Within r2SCAN+rVV10, Y5InTe4 [Immm] is found to have a net moment of 0.00 μB/atom. Sc5As2Te [#62] was studied in r2SCAN+rVV10, where its elongation of the equilibrium shape equals 1.08, its flatness of the equilibrium shape equals 1.02, its share of the equilibrium shape on its main form of face equals 31 %, its mean surface energy of the equilibrium shape equals 1.107 J/m², its formation energy of a 5 nm particle equals -0.938 eV per atom and its sphericity of the equilibrium shape equals 0.96. Vac_Hf[0] in lutetium hafnium oxide (Lu4Hf3O12) [#2] (hafnium chemical potential at its upper limit) was studied in DFT-r2SCAN, where its defect formation energy equals 15.80 eV. the Pt-Cd compound Pt2Cd [#141] was studied in RPBE (remark: on (116)), where its double layer's capacitance in RPBE equals 15.5 μF/cm² and its potential of zero charge in RPBE equals -0.01 V. CaMg8Cd4Zn3S16 [#119] was studied in r2SCANh, where its computed band gap equals 3.57 eV. The (0001) face of Li-Pt compound LiPt [#187] was studied in DFT-r2SCAN, where its surface energy equals 1.24 J/m2. Within DFT-r2SCAN, the Ti-Tc-Al compound Ti2TcAl [#225] is found to have a net moment of 0.00 μB/atom. The (001) face of calcium tin selenide (CaSnSe2) [#123] was studied in r2SCAN+rVV10, where its surface energy equals 0.46 J/m2. Re4As5S4 [F-43m] was studied in r2SCAN+rVV10, where its density equals 8.55 g/cm³, its energy above competing phases equals 9 meV/atom, its cohesive energy equals 4.98 eV/atom and its states at Fermi level equals 0.21 per eV per atom. Within DFT-r2SCAN, the (110) surface of Gd2ZrO5 [Pnma] is found to have a surface energy of 1.03 J/m2. Within DFT-r2SCAN, the Pa-Zr-Co compound PaZrCo [#70] is found to have an energy of formation of -0.18 eV/atom. Within r2SCAN+rVV10, a neutral Pd vacancy in BaPd3S4 [Pm-3n] is found to have a change of the net moment by a vacancy of 0.00 μB. YCo3B2 [P6/mmm] was studied in DFT-r2SCAN, where its net moment equals 0.00 μB/atom. Within r2SCAN+U, magnesium chromate [#63] is found to have an energy of formation of -2.21 eV/atom. Measurements on MgCrO4 (phase not stated) find a formation enthalpy of -2.3 eV/atom. Within RPBE, the (20-1) surface of Zr2NiGa3 [Cm] is found to have an adsorption energy of H by RPBE of -0.34 eV, an adsorption energy of CO by RPBE of -1.544 eV and an adsorption energy of H less that of CO by RPBE of 1.21 eV. Within DFT-r2SCAN, MgSn(BO3)2 [R-3] is found to have a bulk modulus of 154 GPa. Ti2RuAl [P4/mmm] was studied in DFT-r2SCAN, where its computed band gap equals 0.00 eV. The (211) surface of ScRh4In3 [Im-3m] was studied in DFT-r2SCAN, where its work function equals 4.38 eV. Within RPBE, the (11-20) face of CuPt-ordered Ga0.5Al0.5As (remark: on (11−20), C next to Al, H to Al and As) is found to have a barrier to splitting gaseous CH4 in RPBE of 1.753 eV and a transition-state energy for splitting CH4 in RPBE of 1.75 eV. YSb3O9 [#11] was studied in DFT-HSE06, where its computed least direct gap equals 3.41 eV. Within DFT-r2SCAN, the (110) face of thorium nickel germanide (Th3Ni3Ge4) [#220] (ISPIN = 1) is found to have a surface energy of 1.20 J/m2. Within r2SCAN+U, niobium tungsten oxide (NbWO5) [#15] is found to have an energy of formation of -2.53 eV/atom. TiNiAs [Pnma] was studied in DFT-r2SCAN, where its computed band gap equals 0.00 eV. Within BEEF-vdW, on RPBE's structures, the (130) surface of ScRhZn [Cmcm] is found to have an adsorption energy of H by BEEF-vdW of -0.42 eV, an adsorption energy of CO by BEEF-vdW of -1.45 eV and an adsorption energy of H less that of CO by BEEF-vdW of 1.04 eV. zircon-type lutetium phosphate was studied in DFT-r2SCAN, where its density equals 6.52 g/cm³, its energy above competing phases equals -177 meV/atom and its cohesive energy equals 6.44 eV/atom. Experiment gives LuPO4 (I41/amd) a density of 6.5 g/cm³ (single crystal, Ce-activated). The (10-2) face of Ge3AsTe6 [#11] was studied in r2SCAN+D4, where its work function equals 4.60 eV. Within HSE06 with spin-orbit coupling, A15 Nb3Bi is found to have a computed band gap of 0.00 eV. When it is measured, the band gap is 0 eV (A15, a metal, no gap). Within DFT-r2SCAN, Y3C5 [P4/mmm] is found to have a volume of 15.0 Å³/atom. Within DFT-r2SCAN, VBO4 [#82] is found to have a net moment of 0.00 μB/atom. iron indium tin selenide (FeIn31Sn16Se16) [#3] was studied in r2SCAN+rVV10, where its volume equals 32.3 Å³/atom. indium gallium sulfide (InGaS3) [#36] was studied in r2SCAN+rVV10, where its bulk modulus equals 40 GPa. iron aluminate [#141] was studied in r2SCANh, where its energy of formation equals -2.82 eV/atom. As measured, FeAl2O4 (hercynite, Fd-3m) has a formation enthalpy of -1947.7 kJ/mol, or -2.8838 eV/atom (298 K).